DFT results

formula & method & remark & result \\
\hline
LaxY1−xScO3 (x = 0.5)/BaSnxTi1−xO3 (x = 0.25), (001) orientation, at the in-plane lattice constant of BaSn0.25Ti0.75O3 & a dielectric-dependent hybrid with spin–orbit coupling & this method failed a lab check: barrier for electrons & conduction-band edge of BaSn0.25Ti0.75O3 above that of La0.5Y0.5ScO3 -2.644 eV \\
InxAl1−xAs (x = 0.75)/In0.4375Al0.5625As0.375Sb0.625, (001) orientation, at the in-plane lattice constant of GaSb & HSE06 with spin–orbit coupling & - & conduction-band edge of In0.4375Al0.5625As0.375Sb0.625 above that of In0.75Al0.25As 0.739 eV; valence-band edge of In0.75Al0.25As above that of In0.4375Al0.5625As0.375Sb0.625 -0.279 eV; computed band gap of In0.75Al0.25As 0.631 eV; computed band gap of In0.4375Al0.5625As0.375Sb0.625 1.091 eV \\
GaAs/In0.125Ga0.875As on GaAs(001) & HSE06 with spin–orbit coupling & - & conduction-band edge of In0.125Ga0.875As above that of GaAs -0.151 eV; valence-band edge of GaAs above that of In0.125Ga0.875As -0.064 eV; computed band gap of GaAs 1.304 eV; computed band gap of In0.125Ga0.875As 1.089 eV \\
BiScxY1−xO3 (x = 0.75)/LaxBi1−xScO3 (x = 0.5), (001) orientation, at the in-plane lattice constant of CaZr0.75Ti0.25O3 & a dielectric-dependent hybrid with spin–orbit coupling & this method failed a lab check: barrier for electrons & conduction-band edge of La0.5Bi0.5ScO3 above that of BiSc0.75Y0.25O3 0.054 eV \\
Ge/InxAl1−xAs (x = 0.25), (110) orientation, at the in-plane lattice constant of Ge & HSE06 with spin–orbit coupling & this method failed a lab check: barrier for electrons & conduction-band edge of In0.25Al0.75As above that of Ge 0.014 eV \\
In0.9375Ga0.0625As0.25P0.75/In0.875Al0.125As0.6875P0.3125, (001) orientation, at the in-plane lattice constant of InP & HSE06 with spin–orbit coupling & - & conduction-band edge of In0.875Al0.125As0.6875P0.3125 above that of In0.9375Ga0.0625As0.25P0.75 -0.035 eV; valence-band edge of In0.9375Ga0.0625As0.25P0.75 above that of In0.875Al0.125As0.6875P0.3125 -0.183 eV; computed band gap of In0.9375Ga0.0625As0.25P0.75 1.113 eV; computed band gap of In0.875Al0.125As0.6875P0.3125 0.894 eV \\
MgSe1−xTex (x = 0.1875)/ZnSe1−xTex (x = 0.625), (001) orientation, at the in-plane lattice constant of InP & HSE06 with spin–orbit coupling & - & conduction-band edge of ZnSe0.375Te0.625 above that of MgSe0.8125Te0.1875 -0.070 eV; valence-band edge of MgSe0.8125Te0.1875 above that of ZnSe0.375Te0.625 -0.942 eV; computed band gap of MgSe0.8125Te0.1875 2.869 eV; computed band gap of ZnSe0.375Te0.625 1.857 eV \\
GaAs1−xSbx (x = 0.375)/GaAs, (001) orientation, at the in-plane lattice constant of GaAs & HSE06 with spin–orbit coupling & - & conduction-band edge of GaAs above that of GaAs0.625Sb0.375 -0.101 eV; valence-band edge of GaAs0.625Sb0.375 above that of GaAs 0.547 eV; computed band gap of GaAs0.625Sb0.375 0.859 eV; computed band gap of GaAs 1.304 eV \\
GaAs1−xSbx (x = 0.0625)/AlxGa1−xAs (x = 0.1875), (001) orientation, at the in-plane lattice constant of Al0.75Ga0.25As & HSE06 with spin–orbit coupling & - & conduction-band edge of Al0.1875Ga0.8125As above that of GaAs0.9375Sb0.0625 0.181 eV; valence-band edge of GaAs0.9375Sb0.0625 above that of Al0.1875Ga0.8125As 0.210 eV; computed band gap of GaAs0.9375Sb0.0625 1.122 eV; computed band gap of Al0.1875Ga0.8125As 1.513 eV \\
Hg0.5Zn0.5S0.4375Te0.5625/CdS1−xSex (x = 0.8125), (110) orientation, at the in-plane lattice constant of CdS0.1875Se0.8125 & HSE06 with spin–orbit coupling & - & conduction-band edge of CdS0.1875Se0.8125 above that of Hg0.5Zn0.5S0.4375Te0.5625 0.100 eV; valence-band edge of Hg0.5Zn0.5S0.4375Te0.5625 above that of CdS0.1875Se0.8125 0.648 eV; computed band gap of Hg0.5Zn0.5S0.4375Te0.5625 0.736 eV; computed band gap of CdS0.1875Se0.8125 1.485 eV \\
In0.6875Al0.3125As/In0.625Al0.375P on InP(001) & HSE06 with spin–orbit coupling & - & conduction-band edge of In0.625Al0.375P above that of In0.6875Al0.3125As 0.537 eV; valence-band edge of In0.6875Al0.3125As above that of In0.625Al0.375P 0.397 eV; computed band gap of In0.6875Al0.3125As 1.003 eV; computed band gap of In0.625Al0.375P 1.937 eV \\
In0.0625Ga0.9375As0.625P0.375/In0.5Al0.3125Ga0.1875P, (001) orientation, at the in-plane lattice constant of GaAs & HSE06 with spin–orbit coupling & - & conduction-band edge of In0.5Al0.3125Ga0.1875P above that of In0.0625Ga0.9375As0.625P0.375 0.117 eV; valence-band edge of In0.0625Ga0.9375As0.625P0.375 above that of In0.5Al0.3125Ga0.1875P 0.536 eV; computed band gap of In0.0625Ga0.9375As0.625P0.375 1.545 eV; computed band gap of In0.5Al0.3125Ga0.1875P 2.198 eV \\
K0.5Na0.5TaO3/AgTaO3 on K0.5Na0.5TaO3(001) & a dielectric-dependent hybrid with spin–orbit coupling & this method failed a lab check: barrier for electrons & conduction-band edge of AgTaO3 above that of K0.5Na0.5TaO3 0.104 eV \\
GaSb/InxAl1−xSb (x = 0.1875), (001) orientation, at the in-plane lattice constant of GaSb & HSE06 with spin–orbit coupling & - & conduction-band edge of In0.1875Al0.8125Sb above that of GaSb 0.413 eV; valence-band edge of GaSb above that of In0.1875Al0.8125Sb 0.305 eV; computed band gap of GaSb 0.589 eV; computed band gap of In0.1875Al0.8125Sb 1.307 eV \\
In0.125Al0.875As0.9375Sb0.0625/In0.0625Ga0.9375As0.5625Sb0.4375, (001) orientation, at the in-plane lattice constant of InP & HSE06 with spin–orbit coupling & - & conduction-band edge of In0.0625Ga0.9375As0.5625Sb0.4375 above that of In0.125Al0.875As0.9375Sb0.0625 -0.301 eV; valence-band edge of In0.125Al0.875As0.9375Sb0.0625 above that of In0.0625Ga0.9375As0.5625Sb0.4375 -0.678 eV; computed band gap of In0.125Al0.875As0.9375Sb0.0625 1.627 eV; computed band gap of In0.0625Ga0.9375As0.5625Sb0.4375 0.648 eV \\
AlxGa1−xSb (x = 0.375)/InAs, (110) orientation, at the in-plane lattice constant of GaSb & HSE06 with spin–orbit coupling & - & conduction-band edge of InAs above that of Al0.375Ga0.625Sb -1.258 eV; valence-band edge of Al0.375Ga0.625Sb above that of InAs 0.464 eV; computed band gap of Al0.375Ga0.625Sb 1.047 eV; computed band gap of InAs 0.253 eV \\